Simulation summary

boron nitride (BN) (F-43m), Co-for-B substitution, charge +1, spin 1/2, about Cs symmetry, nucleus: Co with 4 N at 1.74 to 1.75 Å, part of the defect and with the most spin by hybrid DFT (HSE06) (remark: transition-metal guests' couplings missed their lab check; the orbital term is left out, and may be large) => principal ⁵⁹Co hyperfine value (smallest in size) 0.95 MHz, principal ⁵⁹Co hyperfine value (middle in size) 138 MHz, principal ⁵⁹Co hyperfine value (largest in size) -351 MHz, core-polarization part of the isotropic ⁵⁹Co hyperfine coupling -187 MHz